1. HfZn3Ga3 intermetallic (R-3m, rhombohedral): DFT-r2SCAN mean atomic volume 17.7 Å³ per atom